Calculated properties

Within r2SCAN+rVV10, for the best-conducting or the mean polarisation, CsY4Se5 (P-6m2, #187) is found to have a photon energy for an interband contribution of 1 to the imaginary permittivity (light polarized along the best-conducting direction or polarization-averaged) of 0.33 eV.
OsIrBeB2 (P4/nmm, #129) (wavelength: 633, thickness: 10) was studied in r2SCAN, for the best-conducting or the mean polarisation, where its photon energy for an interband contribution of 1 to the imaginary permittivity (light polarized along the best-conducting direction or polarization-averaged) equals 0.45 eV.
Within r2SCAN+rVV10, for the best-conducting or the mean polarisation, MgHf2N3 (P-3m1, #164) is found to have a photon energy for an interband contribution of 1 to the imaginary permittivity (light polarized along the best-conducting direction or polarization-averaged) of 1.63 eV and an energy ħω_pl of the lowest plasma resonance (highest-conductivity or mean polarisation) of 1.65 eV.
Within r2SCAN+rVV10, for the best-conducting or the mean polarisation, NaBe2As2 (P-3m1, #164) is found to have a photon energy for an interband contribution of 1 to the imaginary permittivity (light polarized along the best-conducting direction or polarization-averaged) of 0.56 eV and an energy ħω_pl of the lowest plasma resonance (highest-conductivity or mean polarisation) of 2.70 eV.
Within r2SCAN+D4, for the best-conducting or the mean polarisation, LiI3 (P-62m, #189) is found to have a photon energy for an interband contribution of 1 to the imaginary permittivity (light polarized along the best-conducting direction or polarization-averaged) of 6.17 eV and an energy ħω_pl of the lowest plasma resonance (highest-conductivity or mean polarisation) of 4.58 eV.
Within r2SCAN+rVV10, for the best-conducting or the mean polarisation, NaTh2Se6 (Pmm2, #25) is found to have a photon energy for an interband contribution of 1 to the imaginary permittivity (light polarized along the best-conducting direction or polarization-averaged) of 1.46 eV.
Rb2H (R-3m, #166) was studied in r2SCAN+rVV10, for the best-conducting or the mean polarisation, where its photon energy for an interband contribution of 1 to the imaginary permittivity (light polarized along the best-conducting direction or polarization-averaged) equals 1.46 eV and its energy ħω_pl of the lowest plasma resonance (highest-conductivity or mean polarisation) equals 2.11 eV.
KBa3F6 (R-3m, #166) was studied in r2SCAN, for the best-conducting or the mean polarisation, where its photon energy for an interband contribution of 1 to the imaginary permittivity (light polarized along the best-conducting direction or polarization-averaged) equals 9.25 eV and its energy ħω_pl of the lowest plasma resonance (highest-conductivity or mean polarisation) equals 1.47 eV.